Calculated properties

Formula  Space group  Case  Theory  Remark  E_f [eV]
Cu5Pt7  #25  neutral interstitial hydrogen, supercell of 36 atoms, under copper-rich conditions  DFT-PBEsol  -  0.2
ZrHfGe2As2  #99  neutral hafnium monovacancy, 24-atom supercell, referenced to the pure elements  DFT (LDA)  doubtful: it includes the strain energy of another functional's geometry  5.1
TiZrN2  #141  neutral titanium-on-zirconium antisite, 32-atom supercell, referenced to the pure elements  MS-B86bl  doubtful: it includes the strain energy of another functional's geometry  0.0
V3NbTa4C8  #25  neutral tantalum monovacancy (site 2 of 3), 32-atom supercell, referenced to the pure elements  PET-MAD-S 1.6 (machine-learned potential)  -  4.5
RuLaGe3  #107  neutral lanthanum monovacancy, 25-atom supercell, referenced to the pure elements  N12  doubtful: it includes the strain energy of another functional's geometry  5.5
SnCuPd2  #123  neutral tin monovacancy, 32-atom supercell, referenced to the pure elements  DFT-r2SCAN  -  1.6
Ga2NP  #8  neutral interstitial lithium, 24-atom supercell, referenced to the pure elements  BEEF-vdW  doubtful: it includes the strain energy of another functional's geometry  0.6
Sn2ZrSe6  #164  neutral zirconium monovacancy, 36-atom supercell, referenced to the pure elements  DFT (LDA)  doubtful: it includes the strain energy of another functional's geometry  6.7
Ge3SiO8  #5  neutral silicon-on-germanium antisite (site 1 of 2), 24-atom supercell, referenced to the pure elements  DFT-PBEsol  -  -3.5
Cd5Rh2  #55  neutral interstitial argon, supercell of 28 atoms, under rhodium-rich conditions  vdW-DF3-opt2  doubtful: it includes the strain energy of another functional's geometry  3.9
CoRuTaMg  #216  neutral ruthenium-on-magnesium antisite, 32-atom supercell, referenced to the pure elements  DFT-PBEsol  -  1.7
Cs3Rb2CuSb2  R-3m  neutral Cs vacancy (next to 2 Cs, 6 Rb and 6 Sb), 32-atom cell, from the pure elements  SevenNet-l3i5 (machine-learned potential)  -  -0.1